We ran DFT (PBEsol) on a neutral vacancy on the As sublattice (site 2 of 2) in Ga2Al2SbAs3 (space group Amm2) (48-site supercell) and found that its mean radial shift ⟨Δr⟩ of the defect's first neighbours (negative if inward) is -0.361 Å and its max. displacement of host atoms is 0.616 Å.
When a neutral As-on-Ga antisite (site 5 of 5) in Ga5AlAs6 (space group P3m1) (36-atom cell) is calculated with r2SCAN meta-GGA, the mean radial shift ⟨Δr⟩ of the defect's first neighbours (negative if inward) is 0.141 Å and the max. displacement of host atoms is 0.202 Å.
We ran DFT (PBE) on a neutral vacancy on the Ge sublattice (site 2 of 2) in GeSi2N4 (space group Pm) (28-site supercell) and found that its mean radial shift ⟨Δr⟩ of the defect's first neighbours (negative if inward) is 0.039 Å and its max. displacement of host atoms is 0.091 Å.
When a neutral Na vacancy in NaTlO2 (space group R-3m) (28-atom cell) is calculated with r2SCAN meta-GGA, the mean radial shift ⟨Δr⟩ of the defect's first neighbours (negative if inward) is 0.124 Å and the max. displacement of host atoms is 0.130 Å.
We ran rev-vdW-DF2 on a neutral vacancy on the W sublattice in WMoSe2Te2 (space group P3m1) (24-site supercell) and found that its mean radial shift ⟨Δr⟩ of the defect's first neighbours (negative if inward) is 0.000 Å and its max. displacement of host atoms is 0.364 Å.
We ran r2SCAN meta-GGA on a neutral B vacancy (site 4 of 5) in Al3B5N8 (space group Cm) (32-atom cell) and found that its mean radial shift ⟨Δr⟩ of the defect's first neighbours (negative if inward) is 0.219 Å and its max. displacement of host atoms is 0.247 Å.
When a neutral Pt vacancy in half-Heusler TiPtGe (space group F-43m) (24-atom cell) is calculated with DFT (PBE), the mean radial shift ⟨Δr⟩ of the defect's first neighbours (negative if inward) is -0.140 Å and the max. displacement of host atoms is 0.203 Å.
When a neutral vacancy on the Se sublattice (site 2 of 3) in Mo2SSe3 (space group P-6m2) (36-site supercell) is calculated with r2SCAN+D3(BJ), the mean radial shift ⟨Δr⟩ of the defect's first neighbours (negative if inward) is -0.032 Å and the max. displacement of host atoms is 0.050 Å.